We ran r2SCAN ΔSCF on r2SCAN+rVV10 geometries on a surface O atom (bonded to H and Zn, and to Si of the adsorbate; 0.6 Å above the adsorbate-free surface's top heavy atom) beside intact adsorbed trisilylamine on hydroxylated wurtzite ZnO(0001) (5.6 bridging OH/nm²) (at a coverage of 0.92/nm²) (remark: its lab check passed, but had no case like this; the slab has an unscreened polarization field; at best metastable, as a reacted form is lower; a bond of the surface opens) and found that its final-state (screening) part of the O 1s shift (relative to the substrate's own line) is 1.21 eV.